Simulation summary

## Sr2CuGa2As3 (#187)
r2SCAN+rVV10 results
shear modulus G: 44 GPa
Young's modulus: 107 GPa

## RbLi2Mn2SiAs (#129)
DFT-r2SCAN results
maximum local magnetic moment: 3.93 μ_B
μ_0M: 0.00 T
magnetic energy difference ΔE = E_other − E_FM (lowest-energy other order): -330 meV per magnetic atom

## Sc3HfOs8 (#156), (11-22) facet
DFT-r2SCAN results
surface formation energy: 2.73 J m-2

## CuIn2AsS2 (#119)
DFT-r2SCAN results
ρ: 5.08 g/cm3
energy above the convex hull of competing phases: 34 meV per atom
atomization energy per atom: 3.43 eV/atom
density of states at the Fermi energy: 0.00 per eV per atom

## KBa2NbO4(O2) (#62)
DFT-r2SCAN results
shear modulus G: 22 GPa
Young's modulus: 60 GPa

## KTi6O4N4 (#11), (0 0 1) facet, slab: large
RPBE results
ΔE_CO* (RPBE): -0.27 eV

## SrAl2C2 (#70)
DFT-HSE06 results
calculated direct gap E_g^dir: 1.86 eV
calculated energy gap including spin-orbit interaction: 1.64 eV

## ZnInS2Cl (#81)
DFT-HSE06 results
magnetization M: 0.00 μB/atom

## SnTa3O6 (#173)
DFT-r2SCAN results
incompressibility: 90 GPa

## ordered Mg0.5Zn0.5Te0.75Se0.25 (#115), substitutional Sb on the Te site (Sb_Te)
r2SCAN, against HSE06's band edges results
acceptor energy level E_A measured from the top of the valence band: 0.74 eV
trap depth of the deepest defect level, relative to the nearest band edge: 0.74 eV

## KSrY(BO3)2 (R3m)
DFT-HSE06 results
calculated bandgap energy: 5.38 eV

## Ho2Zn(SO4)2(TeO3)2 (P-1)
DFT-r2SCAN results
V/N: 13.4 Å³ per atom

## MnFe3N4 (P-43m), (221) surface
DFT-r2SCAN results
surface formation energy: 1.51 J m-2

## Ti3TaC4 (Pm-3m)
DFT-r2SCAN results
V/N: 10.4 Å³ per atom

## CaFe3O(PO4)3 (#11), (1 0 1) facet
r2SCAN+U results
surface formation energy: 0.85 J m-2

## Eu6ClF13 (#143)
DFT-r2SCAN results
enthalpy of formation: -4.10 eV/atom